According to DFT-HSE06, Ni replacing Pt in tetragonal PtS has a (0/-1) CTL above the VBM of 1.29 eV and a (0/-1) CTL below the CBM of 0.37 eV.

At the r²SCAN+rVV10 level, trigonal BaMg2P2(10-11) (P-3m1, No. 164) (top layer Mg, then P) shows a computed energy gap at the surface of 1.45 eV.

According to DFT-r2SCAN, a chemically disordered alloy of CaZn1.2Pt3.8 (P6/mmm, No. 191) has a ΔH_f of -0.69 eV/atom.

According to DFT-r2SCAN, a neutral Pt vacancy in PtCu3 (Pm-3m) (Pt-rich) has a formation energy E_f of 1.98 eV.

According to r²SCAN+rVV10 with HSE06 band edges, Li replacing Sr in monoclinic SrSeO3 (P21/c, No. 14) (defect formation energy minimized over growth conditions) (remark: further charges may be stable) has a defect formation energy E^f for a mid-gap Fermi level of 0.22 eV.

According to DFT-r2SCAN, orthorhombic Y3Zn4Si4(010) (Immm, No. 71) (top layer Y3Zn4Si4, then Y3Zn4Si4) has a perpendicular relaxation of the outermost silicon atoms away from the slab's central plane of 0.02 Å.

At the DFT-r2SCAN level, the (111) surface of V3Sn (Pm-3n) (ending in half a plane of Sn over 3 V) shows a surface formation energy of 2.17 J/m2.

At the r²SCAN+rVV10 with HSE06 band edges level, Se vacancy in CdSc2Se4 (Fd-3m) (remark: further charges may be stable) shows a (+2/0) CTL above the VBM of 1.00 eV and a (+2/0) CTL below the CBM of 0.35 eV.

According to DFT-r2SCAN, trigonal Ba3O2S(10-11) (P-3m1, No. 164) (top layer a half layer of Ba, then O, Ba and S) has a perpendicular relaxation of the outermost barium atoms away from the slab's central plane of -0.31 Å.

At the r²SCAN+rVV10 level, the (110) surface of Sr5Sn2P6 (Pbam) (ending in Sr over P, Sr and SnP2) shows a computed energy gap at the surface of 0.00 eV.

According to DFT-r2SCAN, monoclinic LiN3(100) (C2/m, No. 12) (top layer N, then LiN) has a perpendicular relaxation of the outermost nitrogen atoms away from the slab's central plane of -0.08 Å.

According to DFT-r2SCAN, orthorhombic Ca2Pd2Ag(011) (Immm, No. 71) (top layer Ca, then Pd) has a perpendicular relaxation of the outermost calcium atoms away from the slab's central plane of 0.01 Å.

At the r²SCAN with HSE06 band edges level, Mn replacing Zn in monoclinic Ba2ZnSi2O7 (C2/c, No. 15) (remark: further charges may be stable) shows a spectral width of the emission at T = 300 K (e⁻ capture, initial q = +1) of 0.87 eV.

According to r²SCAN+rVV10, monoclinic CuSn2Sb3(010) (Cc, No. 9) (top layer Sn, then Sb) has an average surface stress (f_xx + f_yy)/2 (positive in tension) of 1.5 N/m.

At the DFT-r2SCAN level, monoclinic Y2O3 shows a first-neighbor distance r(Y–O) of 2.19 Å.

According to DFT-HSE06, Al replacing Si in wurtzite-derived ZnSiN2 (remark: further charges may be stable) has a spectral width of the emission at T = 300 K (e⁻ capture, initial q = 0) of 0.52 eV.